Task: estimate the PBE+D3(BJ) result for Ge3Si3N8 (P-6).
Answer: conduction-band effective mass 0.41 mₑ